DFT results

According to HSE06, tin substituting for gallium together with added hydrogen near the amorphous HfO<sub>2</sub>/amorphous InGaZnO<sub>4</sub> interface (a-InGaZnO<sub>4</sub> side of interface 1, d = 1.2 Å) (remark: one site in one model; includes a wider rearrangement of the stack; an unsure charge correction; not checked against measurements) has a detachment energy of hydrogen as a free atom, with the charge state staying at +1 of 1.17 eV, a binding energy of H relative to a free H atom (positive if bound), Fermi level at the VBM of amorphous InGaZnO<sub>4</sub> of 5.54 eV, a binding energy E<sub>b</sub> referenced to an isolated H atom, positive for a bound state, for the Fermi level at the middle of the amorphous InGaZnO<sub>4</sub> band gap of 4.23 eV and an energy gain on capture of a free H atom (positive if bound), Fermi level at the a-InGaZnO<sub>4</sub> conduction band minimum of 2.92 eV.